According to PBEsol, a Ta dopant on a Nb site (15-fold site) in Sn2AlNb5 (C2/c, #15) (1 in every 20 substituted) has a substitution energy of 0.2 eV.

At the TASK level, a Mg dopant on an Al site (site 3 of 3) in Al3Ga2In2N7 (Cm, #8) (1 in every 6 substituted) (remark: doubtful: the moment doesn't fit the electron count, so bands are partly filled on this k-mesh) shows a net spin moment of the cell of 0.813 μB and a largest spin moment on one atom of 0.126 μB.

According to r2SCAN, InCuCo (Cmcm, #63) has a density of states within about 0.4 eV of the Fermi level of 0.523 states/eV per atom and a largest spin moment on one atom of 1.751 μB.

At the BEEF-vdW level, the Mo2BaF8(010) surface (Immm, #71) (12.5 Å thick film) (remark: not the ground state; doubtful: it includes the strain energy of another functional's geometry) shows a surface energy of 0.2 J/m2.